DFT results

PdAuIn<sub>4</sub> (P4/mmm) was studied in DFT (r2SCAN) (remark: without LO-TO splitting), where its ω<sub>max</sub>(Γ) equals 164 cm-1.
Within vdW-DF2, Hf<sub>3</sub>Te<sub>2</sub> (I4/mmm) (remark: without LO-TO splitting) is found to have an ω<sub>max</sub>(Γ) of 154 cm-1.
Sn<sub>3</sub>Ge<sub>8</sub>Si (P3m1) was studied in DFT-LDA (remark: without LO-TO splitting), where its ω<sub>max</sub>(Γ) equals 373 cm-1.
Within DFT (r2SCAN), MgCd<sub>2</sub>WO<sub>6</sub> (R3) (pressure: 5 GPa) (remark: without LO-TO splitting) is found to have an ω<sub>max</sub>(Γ) of 845 cm-1.